Crystal; Symmetry; Method; Remark; Energy of formation [eV/atom]
Ga₂AlLuO₆; Cm; MACE-MPA-0 (machine-learned potential); doubtful; -2.69